Task: estimate the r2SCAN+D3(BJ)-ATM result for a tellurium-for-bromine substitution (Te_Br) (site 1 of 2) in orthorhombic Cs4AuBr3 [Cmmm, #65] (1 in 12).
Answer: net spin moment of the cell 1 μB and largest spin moment on one atom 0.796 μB

Q: What does DFT-PBEsol give for a neutral arsenic vacancy defect (Vac_As) (site 3 of 4) in triclinic InAl5P2As4 [P1, #1] (24-atom cell) (remark: doubtful: the moment doesn't fit the electron count, so bands are partly filled on this k-mesh)?
A: The net spin moment of the cell is 0.667 μB and the largest spin moment on one atom is 0.071 μB.

Q: What does SCAN give for a chromium-for-zinc substitution (Cr_Zn) in 2H-zinc monosulfide (25% Cr)?
A: The net spin moment of the cell is 4 μB and the largest spin moment on one atom is 3.727 μB.

Q: What does hybrid DFT (HSE06) give for neutral aluminum on the phosphorus site (Al_P) (next to 3 Al and 1 Ga) in rhombohedral Ga2Al2NP3 [R3m, #160] (32-atom cell) (remark: doubtful)?
A: The net spin moment of the cell is 0.250 μB and the largest spin moment on one atom is 0.027 μB.

Task: estimate the TM result for an arsenic-for-polonium substitution (As_Po) in cubic SrPo (strontium polonide) [Fm-3m, #225] (1 in 16) (remark: doubtful).
Answer: net spin moment of the cell 0.250 μB and largest spin moment on one atom 0.069 μB

Q: What does DFT-PBEsol give for Au substituting for Zn in MgZnSi2P4 [I-4] (1 in 5) (remark: doubtful: the moment doesn't fit the electron count, so bands are partly filled on this k-mesh)?
A: The net spin moment of the cell is 0.886 μB and the largest spin moment on one atom is 0.127 μB.

Q: What does DFT (r2SCAN) give for a zirconium-for-zinc substitution (Zr_Zn) in stannite Cu2ZnGeTe4 (1 in 4) (remark: doubtful)?
A: The net spin moment of the cell is 0.461 μB and the largest spin moment on one atom is 0.237 μB.

Q: What does r2SCAN+rVV10 give for a neutral interstitial hydrogen atom (H_i) in monoclinic MnGeCl4 [C2/m, #12] (36-atom cell)?
A: The net spin moment of the cell is 29 μB and the largest spin moment on one atom is 4.477 μB.